* lithium aluminum gallium telluride Li2AlGaTe4 (I-4): GGA-PBEsol static dielectric constant 9.2
* W-Cr compound W3Cr (Fm-3m): r²SCAN average DOS within approximately ±0.4 eV of the Fermi level 0.508 states/eV per atom
* Ta-W-Al compound Ta6W5Al (Immm): GGA-PBEsol (remark: without LO-TO splitting) ω_max(Γ) 306 cm⁻¹
* In5Ga3Se5S3 (P3m1), neutral Ga monovacancy (site 1 of 3), 48-atom cell, chemical potentials of the pure elements: HSE06+D3(BJ) (remark: doubtful: it includes the strain energy of another functional's geometry) ΔEf 2.93 eV
* WMoSeTe3 (P3m1), Fe dopant on a Mo site (site 1 of 2), 1 out of 6: DD-RSH-CAM (remark: doubtful: the moment doesn't fit the electron count, so bands are partly filled on this k-mesh) calculated HOMO-LUMO energy gap ΔEHL 0.000 eV, net spin magnetisation per cell 3 Bohr magnetons, highest spin magnetic moment among all atomic sites 3.726 Bohr magnetons
* Ti-W-Co-Ni compound Ti6W3Co2Ni (Cmmm): BLYP average DOS within approximately ±0.4 eV of the Fermi level 0.913 states/eV per atom
* Sr2NiGe (R3m), (11-20) surface, 4.2 Å film: r²SCAN average DOS within approximately ±0.2 eV of the Fermi level 1.169 states/eV per atom
* NiPt3Si4Ge4 (P4/mmm): r2SCAN+rVV10 (remark: doubtful: it includes the strain energy of another functional's geometry) ΔH_mix relative to NiSiGe (P4/mmm) and PtSiGe (P4/mmm) 11.96 meV/atom
* Mo4S2SeTe5 (P3m1), neutral Mo monovacancy (site 3 of 4), 36-atom cell, chemical potentials of the pure elements: vdW-DF2 (remark: doubtful: it includes the strain energy of another functional's geometry) ΔEf 2.65 eV
* lithium niobate-type ZnGeO3: rigid-ion Morse (force field) bulk modulus 236 GPa
* titanium molybdenum carbide Ti4MoC5 (R-3m), Si dopant on a C site (site 1 of 3), 1 out of 20: MACE-MPA-0 (machine-learned potential) substitutional energy 3.11 eV
* thallium indium fluoride TlInF3 (C2/m): r2SCAN+SOC (remark: doubtful: it includes the strain energy of another functional's geometry) enthalpy of formation -2.25 eV atom⁻¹